{"compound": "Mg-Pd compound MgPd3", "space_group": "I4/mmm", "method": "DFT-r2SCAN", "400–700 nm absorption cross section per volume of a sphere in water in the small-particle limit [μm²/μm³]": 16, "700–1350 nm absorption cross section per volume of a sphere in water in the small-particle limit [μm²/μm³]": 5.6}